Relaxed structures from a DFT study of a Ge vacancy near the interface of Al2O3 on Ge(001)

They can include metastable forms and reference structures, such as a clean host or a free molecule. Learned potentials proposed many of the starting structures, and made any amorphous part.

A periodic cell (Al52Ge95H4O90, charge -3, net moment 1 μB), relaxed in HSE06:
241
Lattice="11.3521 0 0 0 11.3521 0 0.9681 0.4424 29.8057" pbc="T T T"
O 8.521 8.751 0.059
Ge 5.011 10.577 0.447
Ge 2.049 1.966 0.521
Ge 4.38 4.243 0.486
Ge 7.459 1.434 0.683
Ge 10.592 4.892 0.753
Ge 1.07 6.559 0.813
Ge 7.461 7.462 0.824
Ge 9.869 9.716 0.864
Ge 3.337 0.329 1.894
Ge 5.962 2.948 1.917
Ge 0.298 3.044 1.93
Ge 3.068 5.752 1.964
Ge 5.837 8.811 1.993
Ge 8.836 5.869 2.105
Ge 0.229 8.488 2.072
Ge 8.769 0.08 2.18
Ge 1.744 10.135 3.224
Ge 4.463 7.269 3.341
Ge 10.278 1.565 3.392
Ge 7.326 4.421 3.371
Ge 4.623 1.609 3.503
Ge 1.754 4.319 3.476
Ge 10.179 7.245 3.626
Ge 7.337 10.019 3.551
Ge 0.353 0.144 4.781
Ge 8.79 2.986 4.783
Ge 5.925 5.865 4.786
Ge 3.073 8.695 4.768
Ge 5.969 0.142 4.916
Ge 3.153 2.956 4.919
Ge 0.305 5.761 4.88
Ge 8.768 8.663 4.986
Ge 1.692 7.257 6.248
Ge 1.719 1.523 6.294
Ge 7.407 1.578 6.278
Ge 4.551 4.443 6.267
Ge 10.204 4.367 6.262
Ge 7.332 7.213 6.309
Ge 4.504 10.064 6.254
Ge 10.251 10.122 6.267
Ge 8.823 0.167 7.701
Ge 0.27 2.958 7.68
Ge 5.965 3.001 7.677
Ge 3.115 5.839 7.68
Ge 8.795 5.795 7.681
Ge 0.278 8.663 7.681
Ge 5.925 8.664 7.69
Ge 3.122 11.462 7.711
Ge 4.542 1.565 9.106
Ge 10.227 1.567 9.136
Ge 1.695 4.389 9.102
Ge 7.391 4.389 9.108
Ge 10.206 7.23 9.104
Ge 4.511 7.26 9.106
Ge 1.695 10.059 9.119
Ge 7.372 10.083 9.103
Ge 3.074 2.928 10.543
Ge 8.791 2.975 10.542
Ge 5.957 5.833 10.466
Ge 11.653 5.828 10.532
Ge 3.093 8.642 10.541
Ge 8.803 8.668 10.523
Ge 5.957 11.505 10.538
Ge 11.652 11.501 10.525
Ge 4.53 4.418 11.85
Ge 10.248 4.364 11.941
Ge 7.342 7.235 11.916
Ge 10.295 10.041 11.93
Ge 4.437 10.151 11.933
Ge 7.392 1.563 11.987
Ge 1.633 7.297 12.004
Ge 1.729 1.456 12.052
Ge 5.901 3.033 13.323
Ge 3.153 5.834 13.283
Ge 8.821 5.824 13.302
Ge 5.855 8.682 13.259
Ge 8.938 11.508 13.335
Ge 11.569 2.865 13.419
Ge 0.528 8.966 13.515
Ge 2.864 11.174 13.599
Ge 4.53 1.447 14.626
Ge 10.234 7.382 14.56
Ge 7.351 10.111 14.562
Ge 1.756 4.353 14.657
Ge 7.419 4.381 14.742
Ge 4.345 7.413 14.77
Ge 10.18 1.514 15.053
Ge 11.611 5.858 15.833
Ge 6.391 0.53 15.89
Ge 6.175 6.159 15.931
Ge 8.582 8.586 15.973
Ge 3.114 2.835 16.102
Ge 2.477 8.827 16.15
Ge 7.914 2.479 16.343
O 7.404 7.314 16.644
Ge 0.92 11.572 16.603
H 10.792 5.021 16.846
O 1.218 6.989 16.879
O 1.826 1.976 17.159
H 5.935 11.478 17.28
O 6.399 3.151 17.389
O 3.584 9.247 17.445
O 9.099 9.463 17.375
O 3.624 3.628 17.633
O 5.792 5.869 17.698
O 8.709 2.315 18.038
O 6.479 9.197 18.243
O 11.793 10.948 18.162
Al 5.255 4.252 18.359
Al 6.6 7.373 18.482
Al 1.854 3.156 18.567
Al 0.929 6.73 18.584
Al 4.768 9.208 18.661
Al 7.05 2.402 18.949
O 1.646 5.061 18.857
O 11.424 3.033 19.021
Al 8.346 9.361 18.963
O 5.795 1.262 19.236
O 1.281 8.247 19.301
O 10.711 6.173 19.361
O 8.118 7.569 19.39
Al 11.72 9.716 19.416
Al 9.868 2.217 19.504
O 5.034 7.694 19.54
O 6.623 3.935 19.751
O 4.375 4.784 19.824
O 10.064 9.134 19.842
Al 11.214 4.557 20.033
O 4.466 10.391 19.951
O 7.735 10.64 20.063
O 2.511 3.011 20.237
Al 6.049 11.265 20.201
O 8.118 1.867 20.321
Al 2.711 4.914 20.332
Al 9.758 7.413 20.313
O 10.276 0.699 20.57
O 9.758 3.733 20.672
O 1.37 10.661 20.748
Al 5.616 4.43 21.114
O 2.962 6.545 21.111
Al 3.11 10.464 21.095
Al 4.512 7.481 21.215
Al 8.574 0.318 21.325
O 1.055 4.95 21.312
Al 11.634 0.434 21.648
Al 8.375 3.126 21.552
O 5.649 6.131 21.69
O 11.154 7.369 21.731
O 8.764 6.97 21.825
Al 2.736 2.387 21.87
Al 1.384 6.608 21.91
O 3.452 0.648 22.027
O 3.525 8.975 22.01
O 6.259 11.491 21.996
O 4.577 3.3 22.065
O 6.254 8.513 22.122
O 0.984 1.883 22.335
O 7.263 4.22 22.341
Al 7.064 6.978 22.276
O 8.786 1.687 22.553
O 8.51 10.35 22.677
Al 10.03 7.102 23.05
Al 4.91 0.587 23.055
Al 6.767 9.882 23.087
O 11.273 10.898 23.166
O 2.591 3.237 23.506
O 1.695 6.711 23.58
Al 4.312 3.45 23.803
Al 3.866 9.056 23.757
O 5.114 10.373 23.879
Al 0.91 2.684 24.042
O 7.38 6.438 23.954
Al 9.762 10.252 23.961
Al 7.112 4.583 24.088
O 10.37 5.787 24.237
O 9.998 8.457 24.177
O 4.838 1.818 24.307
Al 8.865 1.835 24.256
O 10.298 2.884 24.419
O 4.426 7.596 24.419
O 5.305 4.763 24.532
O 7.374 2.755 24.561
O 2.592 10.018 24.635
Al 1.051 10.914 24.561
Al 12.117 5.926 24.714
O 7.14 9.118 24.832
O 9.032 11.573 24.983
O 1.32 1.233 25.062
O 0.868 4.239 25.169
Al 9.933 4.387 25.375
Al 4.902 6.33 25.445
Al 7.635 7.468 25.367
O 11.221 10.062 25.582
O 8.157 4.7 25.66
Al 10.707 8.256 25.93
Al 5.178 1.46 26.047
O 12.012 6.985 26.132
O 6.582 11.725 26.168
Al 7.307 3.225 26.307
Al 6.417 9.972 26.255
O 9.036 7.637 26.406
Al 3.245 10.149 26.357
O 3.719 0.586 26.46
O 6.341 6.873 26.47
O 2.747 3.102 26.677
O 3.762 5.874 26.724
Al 8.397 11.671 26.713
Al 2.118 1.442 26.773
O 5.672 2.958 26.81
O 8.511 2.136 26.901
Al 0.898 3.836 26.945
O 4.874 9.604 26.938
O 10.441 4.049 27.032
O 2.751 8.511 26.957
O 1.69 10.973 27.219
Al 2.133 6.842 27.264
O 7.913 9.961 27.31
Al 11.262 10.566 27.43
O 11.923 2.169 27.484
Al 3.425 4.364 27.632
O 10.7 8.903 27.641
O 9.982 11.737 27.563
Al 10.129 2.27 27.76
O 1.746 5.1 27.849
Al 8.973 8.667 27.943
Al 6.389 6.824 28.278
Al 3.869 8.613 28.423
O 6.23 5.199 28.886
O 7.989 7.467 28.896
H 5.545 10.516 28.902
O 2.584 1.364 28.988
O 2.537 7.325 28.965
O 5.237 7.794 29.045
Al 2.125 11.042 28.99
H 10.989 5.059 29.18
O 11.764 10.781 29.288
O 9.581 2.592 29.412
O 3.936 3.785 29.359
O 3.291 9.925 29.428
O 7.297 0.755 29.682

A periodic cell (Al52Ge95H4O90, charge -4), relaxed in HSE06:
241
Lattice="11.3521 0 0 0 11.3521 0 0.9681 0.4424 29.8057" pbc="T T T"
O 8.583 8.729 0.115
Ge 4.421 4.247 0.353
Ge 2.352 1.941 0.564
Ge 5.004 10.416 0.577
Ge 7.416 1.365 0.731
Ge 10.664 4.704 0.821
Ge 1.095 6.45 0.802
Ge 7.525 7.401 0.834
Ge 9.935 9.694 0.913
Ge 3.166 0.028 1.926
Ge 0.39 2.801 1.916
Ge 5.862 2.862 1.89
Ge 3.111 5.641 1.949
Ge 8.85 5.716 2.086
Ge 0.24 8.36 2.106
Ge 5.899 8.682 2.088
Ge 8.787 0.033 2.222
Ge 4.533 1.432 3.431
Ge 10.292 1.507 3.445
Ge 1.749 4.207 3.448
Ge 7.3 4.278 3.357
Ge 4.467 7.143 3.385
Ge 1.767 9.898 3.358
Ge 10.154 7.12 3.623
Ge 7.374 9.949 3.595
Ge 8.765 2.879 4.817
Ge 5.939 5.74 4.801
Ge 0.358 11.373 4.802
Ge 3.158 2.846 4.891
Ge 0.306 5.642 4.874
Ge 3.087 8.504 4.882
Ge 5.942 11.419 4.906
Ge 8.786 8.563 5.01
Ge 1.732 1.428 6.296
Ge 7.388 1.474 6.301
Ge 4.555 4.314 6.269
Ge 10.198 4.266 6.275
Ge 1.688 7.085 6.309
Ge 7.334 7.114 6.321
Ge 4.519 9.966 6.277
Ge 10.274 10.01 6.296
Ge 0.281 2.856 7.694
Ge 5.965 2.903 7.699
Ge 3.122 5.685 7.718
Ge 8.805 5.709 7.698
Ge 0.295 8.546 7.709
Ge 5.94 8.574 7.715
Ge 3.14 11.38 7.729
Ge 8.834 11.416 7.707
Ge 4.558 1.485 9.136
Ge 1.703 4.266 9.148
Ge 7.393 4.303 9.116
Ge 10.214 7.133 9.132
Ge 4.5 7.166 9.109
Ge 1.713 9.964 9.124
Ge 7.402 9.992 9.122
Ge 10.241 1.462 9.151
Ge 8.812 2.896 10.542
Ge 5.949 5.752 10.469
Ge 6.005 11.44 10.547
Ge 11.672 11.386 10.549
Ge 3.097 2.83 10.598
Ge 11.665 5.736 10.559
Ge 3.098 8.559 10.562
Ge 8.835 8.591 10.555
Ge 4.529 4.373 11.894
Ge 7.337 7.157 11.893
Ge 4.502 10.065 11.907
Ge 7.433 1.506 12.008
Ge 10.257 4.272 11.959
Ge 1.628 7.225 12.03
Ge 10.329 9.95 11.988
Ge 1.738 1.351 12.078
Ge 5.94 3.001 13.332
Ge 3.137 5.796 13.344
Ge 8.81 5.769 13.272
Ge 5.893 8.617 13.265
Ge 11.621 2.788 13.434
Ge 8.984 11.451 13.368
Ge 0.515 8.829 13.603
Ge 3.063 11.174 13.596
Ge 10.188 7.269 14.592
Ge 7.373 10.073 14.57
Ge 4.601 1.455 14.687
Ge 1.727 4.31 14.703
Ge 7.404 4.397 14.742
Ge 4.293 7.468 14.774
Ge 10.233 1.492 15.065
Ge 2.679 9.518 15.784
Ge 6.435 0.487 15.919
Ge 11.466 5.699 15.88
Ge 6.117 6.193 15.957
Ge 8.579 8.549 15.987
Ge 3.094 2.791 16.114
Ge 7.837 2.513 16.389
Ge 0.85 11.558 16.619
O 7.354 7.328 16.662
H 10.616 4.763 16.774
O 0.95 6.892 16.865
O 1.824 1.882 17.167
O 3.731 9.675 17.21
H 6.014 11.506 17.334
O 6.353 3.171 17.376
O 9.095 9.455 17.368
O 3.577 3.596 17.645
O 5.742 5.889 17.71
O 8.672 2.35 18.044
O 6.473 9.254 18.234
O 11.732 10.965 18.169
Al 5.206 4.272 18.372
Al 6.536 7.432 18.494
Al 1.826 3.141 18.575
Al 0.866 6.747 18.565
Al 4.738 9.347 18.557
O 1.591 5.06 18.854
Al 7.02 2.438 18.97
O 11.397 3.03 19.009
Al 8.332 9.388 18.962
O 5.785 1.275 19.2
O 1.277 8.27 19.25
O 10.667 6.186 19.375
O 8.065 7.602 19.391
O 4.914 7.797 19.438
Al 11.703 9.72 19.42
Al 9.84 2.24 19.527
O 6.553 3.972 19.718
O 4.326 4.831 19.812
O 10.044 9.145 19.831
O 4.439 10.452 19.919
Al 11.204 4.575 20.024
O 7.735 10.688 20.042
O 2.486 3.03 20.233
Al 6.041 11.291 20.19
O 8.087 1.927 20.335
Al 2.667 4.943 20.324
Al 9.724 7.432 20.316
O 10.244 0.734 20.577
O 9.748 3.758 20.673
O 1.348 10.701 20.727
Al 5.588 4.498 21.108
O 2.917 6.594 21.069
Al 4.448 7.552 21.145
Al 3.095 10.528 21.079
Al 8.526 0.361 21.346
O 1.035 4.975 21.31
Al 8.373 3.168 21.586
O 5.633 6.228 21.598
Al 11.616 0.475 21.65
O 11.137 7.41 21.72
O 8.743 7.016 21.817
Al 2.711 2.435 21.881
Al 1.359 6.637 21.905
O 3.454 0.707 22.002
O 3.506 9.035 21.977
O 6.281 11.579 21.961
O 4.542 3.379 22.055
O 6.273 8.607 22.064
O 0.973 1.921 22.332
O 7.23 4.284 22.303
Al 7.034 7.058 22.253
O 8.776 1.725 22.56
O 8.502 10.397 22.677
Al 4.923 0.662 23.024
Al 10.008 7.162 23.044
Al 6.767 9.922 23.104
O 11.283 10.946 23.168
O 2.569 3.289 23.508
O 1.711 6.734 23.561
Al 3.855 9.143 23.735
Al 4.289 3.512 23.805
O 5.116 10.444 23.824
O 7.351 6.505 23.927
Al 9.771 10.309 23.954
Al 0.894 2.727 24.065
Al 7.099 4.647 24.07
O 10.357 5.845 24.201
O 9.985 8.522 24.159
O 4.847 1.883 24.276
Al 8.863 1.883 24.27
O 4.473 7.681 24.321
O 10.292 2.928 24.384
O 7.383 2.829 24.52
O 5.29 4.837 24.493
O 2.597 10.097 24.631
Al 1.052 10.996 24.591
Al 12.102 5.995 24.703
O 7.119 9.16 24.83
O 9.038 11.614 24.967
O 1.303 1.305 25.097
O 12.145 4.303 25.156
Al 9.955 4.433 25.348
Al 4.878 6.425 25.386
Al 7.615 7.506 25.37
O 8.171 4.768 25.617
O 11.22 10.126 25.586
Al 10.678 8.348 25.922
Al 5.201 1.518 26.024
O 6.594 0.416 26.127
O 11.968 7.097 26.072
Al 7.341 3.288 26.28
Al 6.415 10.024 26.268
O 3.731 0.669 26.44
O 9.017 7.717 26.399
Al 3.241 10.24 26.378
O 3.617 6.03 26.532
O 6.322 6.886 26.457
O 2.694 3.216 26.631
Al 8.412 11.711 26.696
O 8.537 2.171 26.835
O 5.721 3.006 26.754
Al 2.161 1.539 26.897
Al 12.206 3.89 26.943
O 4.865 9.654 26.911
O 10.399 4.074 27.02
O 2.705 8.613 26.962
Al 2.053 6.961 27.223
O 7.917 10.027 27.304
O 1.703 11.055 27.251
O 11.915 2.239 27.543
Al 3.332 4.568 27.502
Al 11.292 10.626 27.47
O 9.989 0.423 27.563
O 10.697 8.971 27.643
O 1.645 5.235 27.75
Al 10.116 2.303 27.783
Al 8.977 8.746 27.959
Al 6.431 6.836 28.288
Al 3.812 8.627 28.433
O 2.682 1.447 28.917
O 7.979 7.592 28.89
O 4.101 4.3 29.002
O 2.444 7.386 28.955
O 5.153 7.708 28.965
H 5.667 10.256 29.036
Al 2.164 11.144 29.047
O 6.618 5.302 29.07
H 11.042 4.917 29.246
O 11.796 10.822 29.333
O 9.489 2.543 29.416
O 3.292 9.961 29.432
O 7.26 0.633 29.793

A periodic cell (Al52Ge95H4O90, charge -4), relaxed in HSE06:
241
Lattice="11.3521 0 0 0 11.3521 0 0.9681 0.4424 29.8057" pbc="T T T"
O 8.582 8.757 0.115
Ge 4.432 4.267 0.359
Ge 2.333 1.964 0.562
Ge 4.987 10.455 0.569
Ge 7.417 1.388 0.733
Ge 10.639 4.74 0.821
Ge 1.081 6.472 0.811
Ge 7.513 7.438 0.837
Ge 9.933 9.721 0.914
Ge 3.155 0.066 1.934
Ge 0.358 2.826 1.907
Ge 5.859 2.888 1.899
Ge 3.098 5.661 1.95
Ge 8.829 5.753 2.093
Ge 0.227 8.389 2.115
Ge 5.873 8.717 2.08
Ge 8.776 0.058 2.228
Ge 4.513 1.473 3.439
Ge 1.716 4.237 3.445
Ge 7.272 4.325 3.367
Ge 4.436 7.183 3.387
Ge 1.741 9.946 3.363
Ge 10.26 1.552 3.455
Ge 10.128 7.16 3.63
Ge 7.343 9.986 3.593
Ge 8.727 2.925 4.827
Ge 5.906 5.786 4.81
Ge 0.326 11.421 4.81
Ge 5.915 0.107 4.912
Ge 3.127 2.888 4.894
Ge 0.274 5.679 4.876
Ge 3.053 8.552 4.886
Ge 8.751 8.604 5.014
Ge 1.696 1.481 6.305
Ge 7.341 1.53 6.31
Ge 10.154 4.321 6.285
Ge 4.511 4.367 6.277
Ge 1.64 7.143 6.309
Ge 7.294 7.166 6.335
Ge 4.485 10.014 6.284
Ge 10.231 10.061 6.3
Ge 8.786 0.118 7.707
Ge 11.59 2.915 7.697
Ge 5.921 2.963 7.714
Ge 3.077 5.755 7.713
Ge 8.759 5.766 7.719
Ge 5.896 8.626 7.732
Ge 11.588 8.595 7.722
Ge 3.11 11.439 7.736
Ge 10.181 1.528 9.142
Ge 1.644 4.354 9.136
Ge 7.334 4.374 9.141
Ge 4.454 7.217 9.125
Ge 1.673 10.016 9.112
Ge 7.355 10.057 9.134
Ge 4.513 1.553 9.158
Ge 10.149 7.199 9.173
Ge 8.762 2.965 10.547
Ge 5.883 5.811 10.514
Ge 11.632 11.456 10.51
Ge 5.973 0.159 10.566
Ge 3.064 2.967 10.576
Ge 11.607 5.796 10.585
Ge 3.04 8.617 10.566
Ge 8.733 8.64 10.604
Ge 4.492 10.084 11.893
Ge 1.636 1.526 11.977
Ge 7.392 1.592 12.033
Ge 10.182 4.344 11.987
Ge 4.428 4.495 11.971
Ge 7.204 7.244 11.989
Ge 10.237 10.082 11.953
Ge 1.657 7.21 12.055
Ge 5.879 3.093 13.333
Ge 8.694 5.811 13.295
Ge 8.964 0.211 13.398
Ge 5.729 8.669 13.44
Ge 3.071 11.436 13.36
Ge 11.562 2.874 13.452
Ge 11.622 8.713 13.46
Ge 3.224 6.021 13.552
Ge 7.344 10.15 14.512
Ge 4.583 1.516 14.694
Ge 1.716 4.391 14.657
Ge 10.066 7.241 14.698
Ge 7.28 4.497 14.818
Ge 1.984 9.854 14.934
Ge 10.2 1.587 15.123
Ge 4.067 8.036 15.363
Ge 6.423 0.526 15.898
Ge 11.439 5.685 15.911
Ge 5.949 6.347 16.042
Ge 8.486 8.648 16.001
Ge 3.053 2.84 16.075
Ge 7.848 2.547 16.38
Ge 0.775 0.273 16.538
O 7.199 7.542 16.746
H 10.578 4.765 16.807
O 0.948 6.88 16.866
O 4.188 8.903 16.941
O 1.815 1.859 17.108
H 5.962 11.534 17.303
O 6.333 3.105 17.401
O 9.07 9.554 17.351
O 3.575 3.563 17.636
O 5.864 5.857 17.798
O 8.689 2.339 18.034
O 11.842 10.898 18.076
Al 5.261 4.24 18.387
Al 1.867 3.116 18.568
Al 0.958 6.728 18.567
Al 6.609 7.452 18.591
Al 4.688 9.152 18.551
O 6.469 9.409 18.61
O 1.655 5.04 18.86
Al 7.036 2.316 18.97
O 11.435 3.018 18.992
Al 8.543 9.377 19.009
O 5.948 1.01 19.104
O 1.447 8.247 19.223
O 10.758 6.169 19.382
O 8.19 7.603 19.377
Al 11.849 9.69 19.365
Al 9.867 2.231 19.521
O 4.991 7.684 19.502
O 6.556 3.841 19.745
O 4.365 4.786 19.816
O 10.216 9.072 19.778
O 4.31 10.365 19.758
Al 6.193 10.902 19.937
Al 11.26 4.549 20.025
O 7.988 10.648 20.066
O 2.517 2.99 20.23
O 8.14 1.903 20.334
Al 2.716 4.907 20.339
Al 9.833 7.392 20.335
O 10.305 0.752 20.581
O 9.788 3.754 20.666
O 1.379 10.673 20.704
Al 3.125 10.486 21.038
Al 5.619 4.439 21.114
O 2.984 6.544 21.118
Al 4.521 7.508 21.216
O 1.086 4.936 21.32
Al 8.562 0.36 21.359
Al 11.658 0.445 21.644
Al 8.41 3.151 21.57
O 5.687 6.154 21.629
O 11.2 7.373 21.738
O 8.806 6.987 21.815
O 6.299 11.38 21.814
Al 2.754 2.386 21.878
Al 1.42 6.589 21.935
O 3.491 0.661 21.959
O 4.577 3.318 22.044
O 6.31 8.523 22.038
O 3.564 9.018 21.976
O 1.02 1.883 22.343
O 7.28 4.259 22.309
Al 7.096 6.985 22.258
O 8.788 1.713 22.567
O 8.542 10.377 22.694
Al 5.002 0.599 22.911
Al 6.802 9.878 23.045
Al 10.059 7.133 23.059
O 11.323 10.913 23.164
O 2.619 3.245 23.513
O 1.75 6.699 23.591
Al 3.901 9.133 23.733
Al 4.344 3.452 23.795
O 5.173 10.417 23.802
O 7.409 6.465 23.934
Al 9.808 10.286 23.961
Al 0.94 2.699 24.068
Al 7.139 4.612 24.076
O 4.919 1.809 24.205
O 10.392 5.817 24.217
O 10.03 8.496 24.167
Al 8.9 1.862 24.273
O 4.509 7.651 24.295
O 10.327 2.906 24.387
O 7.419 2.803 24.526
O 5.324 4.801 24.482
O 2.635 10.071 24.63
Al 1.089 10.969 24.586
Al 12.134 5.963 24.727
O 7.154 9.12 24.809
O 9.089 11.599 24.974
O 1.332 1.277 25.104
O 0.833 4.27 25.163
Al 9.981 4.403 25.358
Al 4.905 6.396 25.37
Al 7.649 7.48 25.371
O 8.198 4.737 25.633
O 11.26 10.104 25.592
Al 10.711 8.328 25.933
Al 5.236 1.473 25.968
O 6.635 0.391 26.102
O 11.996 7.073 26.09
Al 6.449 10 26.232
Al 7.359 3.257 26.282
O 3.76 0.65 26.417
O 9.049 7.697 26.407
Al 3.276 10.22 26.373
O 3.646 6.008 26.525
O 6.346 6.863 26.451
O 2.718 3.191 26.635
O 5.726 2.969 26.711
Al 8.441 11.691 26.693
Al 2.191 1.514 26.888
O 8.557 2.15 26.852
O 4.902 9.639 26.895
Al 0.888 3.863 26.952
O 10.432 4.052 27.029
O 2.741 8.592 26.962
Al 2.084 6.94 27.23
O 7.942 10.01 27.289
O 1.739 11.033 27.259
O 11.941 2.211 27.549
Al 3.368 4.543 27.493
Al 11.322 10.614 27.471
O 10.013 11.756 27.572
O 10.724 8.959 27.653
Al 10.141 2.284 27.791
O 1.683 5.211 27.758
Al 9 8.74 27.956
Al 6.451 6.835 28.282
Al 3.827 8.615 28.442
O 2.712 1.437 28.92
O 7.99 7.602 28.893
O 4.146 4.278 28.99
O 2.451 7.382 28.961
O 5.169 7.697 28.966
H 5.653 10.309 29.02
O 6.642 5.31 29.083
Al 2.188 11.136 29.054
H 11.025 4.972 29.239
O 11.816 10.826 29.338
O 9.508 2.544 29.422
O 3.311 9.949 29.443
O 7.252 0.667 29.796

A periodic cell (Al52Ge95H4O90, charge -2), relaxed in HSE06:
241
Lattice="11.3521 0 0 0 11.3521 0 0.9681 0.4424 29.8057" pbc="T T T"
O 8.527 8.755 0.07
Ge 4.998 10.589 0.43
Ge 2.041 1.963 0.525
Ge 4.375 4.245 0.497
Ge 7.454 1.442 0.673
Ge 10.582 4.907 0.733
Ge 1.064 6.567 0.809
Ge 7.459 7.471 0.822
Ge 9.869 9.723 0.865
Ge 3.336 0.337 1.898
Ge 5.959 2.954 1.919
Ge 0.284 3.059 1.911
Ge 3.057 5.762 1.963
Ge 5.824 8.823 1.971
Ge 8.832 5.88 2.097
Ge 0.226 8.495 2.076
Ge 8.76 0.091 2.17
Ge 1.738 10.153 3.216
Ge 4.45 7.291 3.325
Ge 10.261 1.589 3.373
Ge 7.317 4.441 3.362
Ge 4.615 1.623 3.503
Ge 1.734 4.33 3.466
Ge 7.32 10.034 3.533
Ge 10.166 7.256 3.622
Ge 0.342 0.172 4.755
Ge 8.78 3.012 4.771
Ge 5.912 5.892 4.766
Ge 3.069 8.722 4.758
Ge 5.964 0.159 4.908
Ge 3.14 2.976 4.907
Ge 0.288 5.772 4.873
Ge 8.751 8.682 4.97
Ge 4.535 4.476 6.241
Ge 1.674 7.283 6.219
Ge 10.239 10.152 6.231
Ge 1.7 1.549 6.277
Ge 7.395 1.607 6.259
Ge 10.184 4.391 6.263
Ge 7.311 7.238 6.297
Ge 4.498 10.092 6.252
Ge 5.951 3.04 7.645
Ge 3.1 5.88 7.649
Ge 0.253 8.687 7.645
Ge 3.105 0.144 7.697
Ge 8.826 0.201 7.665
Ge 0.259 2.982 7.674
Ge 8.765 5.824 7.675
Ge 5.91 8.688 7.689
Ge 4.513 1.628 9.07
Ge 10.214 1.588 9.125
Ge 1.675 4.449 9.071
Ge 7.358 4.418 9.098
Ge 4.483 7.282 9.099
Ge 10.177 7.278 9.078
Ge 1.681 10.065 9.086
Ge 7.383 10.123 9.062
Ge 5.969 0.223 10.448
Ge 3.076 3.031 10.52
Ge 8.78 3.013 10.513
Ge 5.917 5.858 10.465
Ge 11.603 5.864 10.497
Ge 3.056 8.658 10.539
Ge 8.78 8.703 10.518
Ge 11.653 11.501 10.495
Ge 4.521 10.151 11.81
Ge 7.367 1.607 11.932
Ge 10.217 4.412 11.92
Ge 4.486 4.506 11.917
Ge 7.292 7.278 11.891
Ge 10.237 10.134 11.932
Ge 1.647 1.587 11.954
Ge 1.631 7.253 12.005
Ge 8.883 0.247 13.326
Ge 5.945 3.118 13.287
Ge 8.739 5.847 13.257
Ge 5.806 8.691 13.268
Ge 3.138 11.505 13.312
Ge 11.484 2.883 13.405
Ge 3.1 5.875 13.443
Ge 11.624 8.752 13.454
Ge 7.345 10.122 14.514
Ge 4.681 1.53 14.651
Ge 1.681 4.262 14.73
Ge 10.113 7.256 14.692
Ge 7.397 4.443 14.794
Ge 2.138 9.804 14.804
Ge 4.141 7.69 14.851
Ge 10.212 1.468 15.046
Ge 6.45 0.495 15.924
Ge 11.452 5.678 15.925
Ge 6.031 6.267 15.936
Ge 8.51 8.621 16
Ge 3.117 2.678 16.124
Ge 7.967 2.448 16.345
O 7.282 7.399 16.641
H 10.531 4.773 16.776
O 0.94 6.85 16.925
Ge 2.002 10.897 17.095
O 2.139 1.524 17.261
H 5.878 11.482 17.275
O 6.424 3.127 17.361
O 9.026 9.511 17.382
O 3.595 3.524 17.629
O 3.476 10.117 17.645
O 5.731 5.885 17.697
O 8.727 2.253 18.038
O 6.379 9.274 18.249
O 0.693 10.594 18.164
Al 5.278 4.227 18.346
Al 6.479 7.463 18.488
Al 1.933 2.952 18.601
Al 0.903 6.606 18.615
Al 4.676 9.417 18.675
Al 7.071 2.359 18.943
O 1.62 4.925 18.879
O 11.493 2.868 18.98
Al 8.383 9.341 19.006
O 5.845 1.183 19.195
O 10.676 6.054 19.371
O 8.038 7.575 19.378
O 4.848 7.789 19.442
Al 9.899 2.124 19.493
O 1.359 8.028 19.464
Al 11.816 9.508 19.52
O 6.62 3.895 19.72
O 4.371 4.725 19.794
O 10.103 9.016 19.811
Al 11.277 4.446 19.992
O 4.524 10.411 20.131
O 7.777 10.598 20.11
O 8.128 1.823 20.33
O 2.555 2.903 20.265
Al 2.715 4.821 20.342
Al 9.734 7.309 20.303
Al 6.106 11.253 20.259
O 10.298 0.624 20.563
O 9.813 3.635 20.625
O 1.395 10.574 20.814
Al 5.629 4.413 21.094
O 2.98 6.431 21.136
Al 4.446 7.449 21.141
Al 3.133 10.433 21.201
O 1.066 4.864 21.315
Al 8.601 11.642 21.363
Al 8.418 3.095 21.543
O 5.673 6.152 21.577
Al 11.647 0.384 21.663
O 11.138 7.296 21.719
O 8.756 6.921 21.814
Al 2.741 2.334 21.919
Al 1.377 6.55 21.88
O 3.516 8.895 22.038
O 6.323 11.522 22.046
O 3.46 0.62 22.113
O 4.591 3.307 22.075
O 6.295 8.532 22.12
O 0.989 1.841 22.35
O 7.288 4.199 22.31
Al 7.056 6.984 22.256
O 8.852 1.674 22.555
O 8.545 10.33 22.705
Al 10.026 7.066 23.046
Al 4.949 0.572 23.095
Al 6.802 9.867 23.114
O 11.291 10.863 23.183
O 2.603 3.201 23.529
O 1.687 6.686 23.554
Al 4.326 3.436 23.812
Al 3.891 9.01 23.772
O 7.373 6.424 23.937
O 5.132 10.342 23.884
Al 9.788 10.224 23.99
Al 0.913 2.66 24.057
Al 7.133 4.565 24.067
O 10.375 5.761 24.24
O 10.011 8.422 24.179
O 4.861 1.812 24.331
Al 8.891 1.815 24.263
O 10.321 2.864 24.437
O 7.399 2.74 24.547
O 5.328 4.744 24.532
O 4.45 7.566 24.453
O 2.613 9.991 24.642
Al 1.072 10.886 24.571
Al 12.127 5.907 24.704
O 7.159 9.099 24.851
O 9.047 11.556 24.996
O 1.329 1.207 25.073
O 0.885 4.224 25.177
Al 9.945 4.372 25.381
Al 7.646 7.44 25.364
Al 4.927 6.295 25.463
O 8.168 4.689 25.648
O 11.226 10.038 25.586
Al 10.721 8.226 25.932
Al 5.189 1.45 26.069
O 12.032 6.965 26.128
O 6.591 11.71 26.178
Al 7.321 3.213 26.295
Al 6.431 9.956 26.268
O 9.046 7.615 26.409
Al 3.261 10.132 26.361
O 3.729 0.569 26.474
O 6.362 6.848 26.483
O 2.761 3.084 26.69
O 3.781 5.854 26.741
Al 8.408 11.661 26.719
Al 2.125 1.426 26.772
O 5.693 2.949 26.82
O 8.524 2.127 26.898
Al 0.909 3.825 26.951
O 10.452 4.04 27.041
O 2.768 8.496 26.966
O 4.889 9.593 26.959
O 1.697 10.954 27.224
Al 2.15 6.827 27.263
O 7.924 9.95 27.324
Al 11.267 10.549 27.431
O 11.934 2.158 27.491
Al 3.433 4.348 27.641
O 10.711 8.883 27.648
O 9.991 11.725 27.575
Al 10.139 2.261 27.76
O 1.758 5.086 27.861
Al 8.982 8.649 27.934
Al 6.399 6.814 28.287
Al 3.884 8.604 28.431
O 6.236 5.194 28.907
O 8.001 7.459 28.903
H 5.523 10.545 28.883
O 2.591 1.348 29.003
O 2.549 7.314 28.969
Al 2.134 11.025 28.991
O 5.252 7.787 29.063
H 10.97 5.079 29.163
O 11.772 10.771 29.293
O 9.585 2.596 29.413
O 3.939 3.775 29.377
O 3.297 9.909 29.448
O 7.284 0.771 29.679
